Ba3Cu2Ag4 [C2/m] by r2SCAN => L* value 79, redness (a*) -1, colour coordinate b* 7, C* (CIELAB color) 7
ZrPd₇ [I4/mmm, tetragonal] by r2SCAN => L* value 84, redness (a*) -3, colour coordinate b* 7, C* (CIELAB color) 7
SrCoRuAs₂ [I4̄m2, tetragonal] by r2SCAN => L* value 73, redness (a*) -1, colour coordinate b* 9, C* (CIELAB color) 9
Sr₂Ca₄Sb₃F₂ [I4/mmm, tetragonal] by r2SCAN+rVV10 => L* value 58, redness (a*) -5, colour coordinate b* -10, C* (CIELAB color) 11
Ba₂Ir₃As₄ [Fmmm, orthorhombic] by r2SCAN => L* value 72, redness (a*) -1, colour coordinate b* -1, C* (CIELAB color) 2
Rh₆Al₅Si [Immm, orthorhombic] by r2SCAN => L* value 72, redness (a*) 4, colour coordinate b* 4, C* (CIELAB color) 5
NbNiRuZn [F4̄3m, cubic] by r2SCAN => L* value 79, redness (a*) 0.00, colour coordinate b* 0.00, C* (CIELAB color) 1
PdAs₄ [P2₁/c, monoclinic] by r2SCAN => L* value 71, redness (a*) -1, colour coordinate b* -2, C* (CIELAB color) 2
Y3CBi [P4/mbm] by r2SCAN => L* value 64, redness (a*) 6, colour coordinate b* 1, C* (CIELAB color) 6
Hf₆InSn [P4/mmm, tetragonal] by r2SCAN => L* value 78, redness (a*) 5, colour coordinate b* 3, C* (CIELAB color) 6
ZrTi3As2 [I4mm] by r2SCAN => L* value 76, redness (a*) 2, colour coordinate b* 4, C* (CIELAB color) 5
ZrPd9In2 [P4/mmm] by r2SCAN => L* value 85, redness (a*) -7, colour coordinate b* 4, C* (CIELAB color) 9